compound & symmetry & system & method & remark & result & expt. \\
\hline
Hf$_{2}$S$_{4}$Se$_{2}$Ta & P3m1 & - & rev-vdW-DF2 & - & E$_{form}$ -1.27 eV per atom & - \\
Ba2MoO5 & I4mm & - & AM05 & doubtful & directional harmonic mean hole mass ⟨1/m$_{h}$*⟩⁻¹ 6.512 m₀ & - \\
SbBPAs & R3m & - & PET-OMAD-S (machine-learned potential) & without LO-TO splitting & ω$_{max}$(Γ) 787 cm-1 & - \\
Al$_{3}$Co$_{2}$Fe & I4/mmm & ordered I4/mmm structure with 56% unlike-atom pairs & DFT-HSE06 & - & electronic density of states near the Fermi level (within about 0.4 eV) 0.214 states/eV per atom & - \\
LaPPbSe & R3m & - & DD-RSH-CAM & - & calculated smallest valence-to-conduction band gap at the same k-point 1.753 eV & - \\
LaYbSe2S & Cmc21 & +1.5% uniaxial strain along [010] & DFT-r2SCAN & 4f levels left out & directional harmonic mean hole mass ⟨1/m$_{h}$*⟩⁻¹ 0.527 m₀; elastic strain energy 1.145 meV/atom; σ (uniaxial, tension positive) 0.954 GPa & - \\
L12 Fe$_{3}$Ga & - & uniaxial [111] strain of -0.75% & DFT (LDA) & - & electronic density of states near the Fermi level (within about 0.2 eV) 0.781 states/eV per atom; Fermi-surface average of v$_{F}$ 2.591 10⁵ m/s; spin polarisation near the Fermi level 6.65 %; maximum spin magnetic moment on a single atom 2.172 μB; elastic strain energy 0.719 meV/atom; σ (uniaxial, tension positive) -2.607 GPa & unstrained Fe3Ga (Fm-3m): ordered moment = 1.5 μB (for Fe, 298 K, site A) \\
hexagonal tungsten trioxide & P6/mmm & (11-20) biaxial strain, ε$_{∥}$ = +2%, ε$_{⊥}$ = 0 & DFT-r2SCAN & - & elastic strain energy 18.54 meV/atom; half-trace of the in-plane stress tensor (compression negative) 9.850 GPa & - \\